Calculated properties

thermal ALD of Rh on Rh(111) from alternating pulses of (η5-C5H5)Rh(CO)2 and H₂, doses: 10 Pa for 2 s then 100 Pa for 10 s, with 5 s purges by a mean-field microkinetic model on rev-vdW-DF2 (worse than guessing on published processes) (remark: this model missed its lab check; the model has no sink for the precursor's carbon, so any that stays limits growth; self-limited growth) → net GPC (Rh, 100 °C) 0.27 atoms/nm², net GPC (Rh, 300 °C) 6.8 atoms/nm², net GPC (Rh, 400 °C) 4.4 atoms/nm²